We ran rev-vdW-DF2 on the reaction HCOOH* → HCO* + OH* on Rh(211) precovered with 1.7 (MeCp) per nm² (supercell area of 1.78 nm²) (remark: this method missed its lab check on clean surfaces' barriers; the layer has a lower arrangement that the search missed) and found that its activation barrier relative to the adsorbed reactant is 0.54 eV.